PET-OMAD-S (machine-learned potential) run on Ba4Zn2Bi3Sb (space group Cm, no. 8) finished: energy of formation = -0.78 eV per atom
DFT-r2SCAN run on wurtzite cadmium selenide (space group P63mc, no. 186) (remark: doubtful: it includes the strain energy of another functional's geometry) finished: energy of formation = -0.75 eV per atom [measured: formation enthalpy = -147.7 kJ/mol (α, 298.15 K, second-law evaluation, Knudsen effusion vapour pressure)]
PBE+rVV10L run on Hf2SSe2Te (space group Pm), sheet, 1 layer (remark: doubtful: it includes the strain energy of another functional's geometry) finished: energy of formation = -1.21 eV per atom
DFT-r2SCAN run on Nb3Co3Ni5 (space group Cm, no. 8) (remark: doubtful: it includes the strain energy of another functional's geometry) finished: energy of formation = -0.13 eV per atom
DFT-PBEsol run on GaSc3O6 (space group R3, no. 146) (remark: doubtful: it includes the strain energy of another functional's geometry) finished: energy of formation = -3.16 eV per atom
DFT-PBE run on YSc4N5 (space group C2/m, no. 12) finished: energy of formation = -1.82 eV per atom
DFT-PBE run on Ni2AuAg (space group C2/m, no. 12) finished: energy of formation = 0.21 eV per atom
DFT (LDA) run on Cs2Se3 (space group Cmc21) finished: energy of formation = -0.87 eV per atom
MACE-MPA-0 (machine-learned potential) run on Ti4AlSi3 (space group I4/mmm, no. 139) finished: energy of formation = -0.53 eV per atom
DFT-PBE run on GaAl2PAs2 (space group Imm2, no. 44) finished: energy of formation = -0.47 eV per atom
DFT-PBEsol run on InGa2Al3As6 (space group Cm) finished: energy of formation = -0.35 eV per atom
DFT-r2SCAN run on Ta2NbCo8Al (space group C2/m) (remark: doubtful: it includes the strain energy of another functional's geometry) finished: energy of formation = -0.13 eV per atom